crystal & symmetry & case & theory & calculated smallest direct gap [eV] \\
\hline
HgSc2Se2Te2 & C2 & using the HgGa2Se2Te2 cell parameters & GW (G0W0@HSE06) & 2.604 \\